Simulation summary

## amorphous SiO2 with 4.1 OH per nm², N atom (in C8H25N4Sn; bonded to 2 C and Sn; one of 2 alike) of reacted Sn(NMe2)4 (turned into C8H25N4Sn (with H from the slab, on O)), coverage 0.69 per nm²
PBEsol ΔSCF on r2SCAN+rVV10 geometries results
remark: its lab check passed, but had no case like this; one small patch, and a learned potential made the glass; the surface is metastable, as it has a lower form; other products may be lower
N 1s XPS peak position on a binding-energy scale zeroed at the adsorbate-free surface's vacuum level and calibrated with one measured line: 403.36 eV